DFT results

* α-Ti (P63/mmc), Ni on Ti's site next to a vacancy of Ti, in the lowest form on its migration path: DFT (PBEsol) site-projected magnetic moment at the solute, μ_solute 0.0 μB, change in total magnetic moment due to the defect 0.0 μB
* silver, Mn–vacancy pair (Mn_Ag–V_Ag), in the energetically most favorable arrangement on its migration route: DFT (PBEsol) site-projected magnetic moment at the solute, μ_solute 4.1 μB, change in total magnetic moment due to the defect 4.5 μB